Computed values

gaseous MnCp(C2H4)(CO)2⁺, doublet, cation of: dicarbonyl(cyclopentadienyl)(ethylene)manganese; ωB97M-V//ωB97X-D3(BJ); electronic spin-state splitting E(S=5/2) − E(S=1/2) 0.59 eV